[r²SCAN] Zr3AuO in Cmcm: ΔHf = -1.45 eV per atom
[r²SCAN] orthorhombic FeCoB in Fmmm: ΔHf = -0.21 eV per atom
[r2SCAN+rVV10] BeGeAs2 in I-42d: ΔHf = -0.24 eV per atom
[r2SCAN+rVV10] orthorhombic Ta4BTe8 in Pbam: ΔHf = -0.47 eV per atom